tetragonal CdSe [No. 136], under +3.6% shear between [110] and [001]; WC (remark: without LO-TO splitting); highest phonon wavenumber at q = 0 (without LO–TO splitting): 206 cm-1
tetragonal In3TiRh4 [No. 123]; LDA; computed bandgap: 0.00 eV
hexagonal HfAgIn [No. 194]; r2SCAN; volume: 20.0 Å^3/atom
monoclinic Na2Al2OSe3 [No. 5]; r2SCAN; static εr: 9.7
monoclinic HfGe3O8 [No. 12]; HSE06; computed bandgap: 3.96 eV
tetragonal TaTi3 [No. 139]; rSCAN; volume: 17.5 Å^3/atom
tetragonal TiMoRu3Ir3 [No. 99]; rVV10; volume: 14.9 Å^3/atom
orthorhombic Mg6ZnAl [No. 38]; r2SCAN; enthalpy of formation: 0.02 eV per atom
tetragonal LaCu2AsP [No. 107], same cell size and shape as LaRu2AsP; WC; average DOS within approximately ±0.2 eV of the Fermi level: 0.361 states/eV per atom
tetragonal Pb2CdS2Se [No. 139]; r2SCAN; volume: 25.6 Å^3/atom
Cd3S2Se [P-4m2]; r2SCAN; theoretical density: 5.017 g/cc; mean nearest-neighbour distance: 2.575 Å; a: 4.221 Å; cell parameter along the c axis: 17.85 Å; avg. NN distance at the Cd site (4 neighbors): 2.582 Å
Ge2SiC [P-4m2], +0.75% uniaxial strain along [110]; TASK; average DOS within approximately ±0.2 eV of the Fermi level: 0.025 states/eV per atom
orthorhombic CsLiCu2Br4 [No. 23], uniaxially strained by +0.5% along [100]; r2SCAN; strain energy per atom: 0.038 meV/atom; σ (uniaxial, tension positive): 0.073 GPa
tetragonal MnGaSn [No. 107]; PBEsol (remark: not the ground state); lowest zone-center optical phonon frequency (negative if imaginary): 120.5 cm-1
tetragonal MgLaZnIn2 [No. 107]; r2SCAN; basal-plane resistivity due to electron-phonon scattering at 300 K: 17.13 μΩ·cm; ρph(300 K) along c: 50.30 μΩ·cm; dimensionless electron–phonon coupling λel-ph: 0.307; average distance an electron travels between collisions at 300 K: 11.13 nm
orthorhombic GaBNAs [No. 38]; PET-OMat-S+D3(BJ) (machine-learned potential); bulk elastic modulus: 88 GPa
V3W2 [I4/mmm]; r2SCAN (remark: without LO-TO splitting); highest phonon wavenumber at q = 0 (without LO–TO splitting): 301 cm-1
orthorhombic Sr2Au2AsP [No. 38]; LDA (remark: doubtful: it includes the strain energy of another functional's geometry); mixing enthalpy with respect to Cmc21 SrAuP and Cmc21 SrAuAs: 1.507 meV/atom
YWO4 [C2/c]; PBEsol; enthalpy of formation: -2.76 eV per atom
trigonal SrGdZn2Ga2 [No. 164]; PET-OMat-S (machine-learned potential); volume: 23.1 Å^3/atom
trigonal Cd2ZnSe2Te [No. 156]; PBEsol; enthalpy of formation: -0.51 eV per atom
tetragonal SrMgAsBr [No. 129], same cell size and shape as BaMgAsBr; r2SCAN (remark: without LO-TO splitting); highest phonon wavenumber at q = 0 (without LO–TO splitting): 259 cm-1
tetragonal LiBaSb [No. 129]; PBEsol; enthalpy of formation: -0.98 eV per atom
orthorhombic PdSnSb2 [No. 65]; HISS; average DOS within approximately ±0.2 eV of the Fermi level: 0.370 states/eV per atom; mean Fermi velocity ⟨vF⟩: 8.573 10⁵ m/s; Hill-averaged shear modulus GH: 19.19 GPa; VRH Young's modulus: 52.95 GPa; Poisson's ratio (Voigt–Reuss–Hill average): 0.379; aggregate compressional wave velocity VP: 3.503 km/s